Task: estimate the DFT (LDA) result for In3 S1 Se1 Te1 in Cm, no. 8 (at p = 1.5 GPa) (remark: doubtful: the gap is so narrow that the bands may be inverted).
Answer: CBM effective mass 0.08 mₑ

Task: estimate the PBE+D3(BJ) result for Al3 B5 N8 in Pm, no. 6 (at p = 1 GPa).
Answer: CBM effective mass 1.18 mₑ

Task: estimate the DFT-r2SCAN result for Cd2 Mg2 Se1 Te3 in Amm2, no. 38.
Answer: CBM effective mass 0.16 mₑ

Q: What does optB88-vdW give for SeO2 in P41212 (remark: doubtful)?
A: The CBM effective mass is 1.40 mₑ.

Task: estimate the DFT-PBE result for Ge2CO6 in C222.
Answer: CBM effective mass 0.47 mₑ

Task: estimate the DFT-PBEsol result for BaCaH4 in Pmn21.
Answer: CBM effective mass 1.16 mₑ

Task: estimate the DFT-PBEsol result for Ba1 O6 Sr1 Zr2 in Fm-3m, no. 225 (cell parameters taken from BaSrTi2O6).
Answer: CBM effective mass 0.42 mₑ

Task: estimate the rSCAN result for orthorhombic germanium monosulfide (under biaxial strain of +1% in the (100) plane).
Answer: CBM effective mass 0.28 mₑ

Q: What does DFT-PBE give for Hf2 O6 Pb1 Sn1 in Amm2, no. 38?
A: The CBM effective mass is 0.36 mₑ.

Task: estimate the rev-vdW-DF2 result for B1 N2 Na3 in P21/c, no. 14.
Answer: CBM effective mass 0.45 mₑ

Task: estimate the DFT-PBE result for Hf1 O6 Pb2 Sn1 in P4/mmm, no. 123.
Answer: CBM effective mass 0.30 mₑ

Task: estimate the PBEsol+D3(BJ) result for B1 Ga2 P3 in Imm2, no. 44 (ε_biax = +3% in the (001) plane, all other strains zero).
Answer: CBM effective mass 0.33 mₑ

Q: What does DFT-PBEsol give for ZnCd2F2Br4 in Pmmm?
A: The CBM effective mass is 0.27 mₑ.

Q: What does DFT-PBEsol give for Ga2S2Te in I41md (+2.4% biaxial strain in the (001) plane)?
A: The CBM effective mass is 0.42 mₑ.

Q: What does DFT-PBEsol give for Bi1 Li1 S6 Zr2 in Pmm2, no. 25?
A: The CBM effective mass is 0.56 mₑ.

Q: What does DFT (LDA) give for GaAl3As3Sb in Cm?
A: The CBM effective mass is 0.28 mₑ.